DFT results

- bare hexagonal La2O3(0001), recoil ejection of O from the surface, outermost surface O, 3-fold coordinated to La, one run after a 10.56 eV kick straight out along the normal, lateral cell area 1.20 nm², 0 K: r2SCAN molecular dynamics restoring force on the oxygen atom at t = 4.83 fs 2.56 eV/Å, restoring force on the oxygen atom at t = 9.97 fs 4.24 eV/Å, restoring force on the oxygen atom at t = 14.81 fs 4.43 eV/Å, restoring force on the oxygen atom at t = 21.71 fs 2.86 eV/Å, restoring force on the oxygen atom at t = 30.02 fs 1.26 eV/Å, restoring force on the oxygen atom at t = 37.79 fs 1.03 eV/Å